DFT results

Y2AlSnGe2 [C2/m] was studied in GGA-PBE, where its volume equals 22.2 Å³/atom.

Sn substituting for Al in NiAl2 [P-3m1] (1 in 18) was studied in GGA-PBE (remark: doubtful: it includes the strain energy of another functional's geometry), where its substitution energy equals 1.00 eV.

The (1 1 0) facet of chromium(III) tantalate (CrTaO4) [I41md] (7.0 Å film) was studied in r2SCAN+rVV10, where its largest spin moment on one atom equals 2.395 μB.

Within r²SCAN, In substituting for Al (next to 5 Al and 6 Cu) in η2-AlCu [C2/m] (1 in 15) is found to have a density of states within about 0.4 eV of the Fermi level of 0.189 states/eV per atom.